## chalcopyrite-type CuPN$_2$
DFT (r2SCAN) results
G$_H$: 110.1 GPa
aggregate Young's modulus Y (VRH): 283.8 GPa
elastic stiffness c11: 320.4 GPa
elastic stiffness c12: 149.7 GPa
elastic stiffness c13: 181.6 GPa

## Ni$_2$Fe$_5$Mn in Pmmm, orthorhombic
DFT (r2SCAN) results
ρ: 7.937 g/cc
mean nearest-neighbour (NN) spacing: 2.463 angstrom
lattice parameter along the a axis: 4.030 angstrom
length of lattice vector b: 4.094 angstrom
c-axis lattice parameter: 5.726 angstrom
average Ni-site bond length (14 nearest neighbors): 2.650 angstrom

## uranium molybdenum sulfide (UMo6S8) in R-3, (10-10) biaxial strain, ε = +3%
SOGGA11 results
magnetization M: 0.1 Bohr magnetons per atom

## H6InGaN2F6 in Cm, +2% biaxial strain in the (001) plane
HSE06@PBE results
calculated energy band gap: 6.7 eV

## FeCoPtNi in P2/m
EAM (force field) results
volume: 12 A^3/atom

## NaSr2Fe2N3 in C2/c, -4.5% uniaxial strain along [100]
mBJ results
max. atomic spin moment m$_s$: 2.706 μB

## BAl$_4$NAs$_4$ in Imm2, orthorhombic
DFT (r2SCAN) results
ρ: 3.852 g/cc
mean nearest-neighbour (NN) spacing: 2.137 angstrom
lattice parameter along the a axis: 3.800 angstrom
length of lattice vector b: 19.27 angstrom
c-axis lattice parameter: 5.092 angstrom
average B-site bond length (4 nearest neighbors): 2.118 angstrom

## Ba2Ca2As2O in I4/mmm
DFT-PBEsol results
direction-averaged hole mass m$_h$ (harmonic mean): 0.199 m₀

## In$_3$AuPt$_2$Gd$_3$ in P$\bar{6}$2m, hexagonal
DFT-PBEsol results
ρ: 11.88 g/cc
mean nearest-neighbour (NN) spacing: 2.887 angstrom
lattice parameter along the a axis: 7.710 angstrom
c-axis lattice parameter: 3.811 angstrom
average Gd-site bond length (11 nearest neighbors): 3.176 angstrom

## In$_5$Au$_3$Ag$_3$Cu in P3m1, trigonal
PET-OMat-S (machine-learned potential) results
G$_H$: 14.82 GPa
aggregate Young's modulus Y (VRH): 41.16 GPa
elastic stiffness c11: 72.56 GPa
elastic stiffness c12: 51.77 GPa
elastic stiffness c13: 51.26 GPa
elastic stiffness c33: 109.3 GPa

## V$_3$NbCN$_3$ in P3m1, trigonal
OFR2 results
remark: doubtful
volume: 9 A^3/atom

## ordered Hg$_{0.4}$Zn$_{0.6}$Te in I$\bar{4}$m2, tetragonal, +1.5% equibiaxial strain in (001)
rev-vdW-DF2 results
strain energy E$_s$: 1.964 meV per atom
mean in-plane stress σ$_∥$ (positive = tensile): 0.665 GPa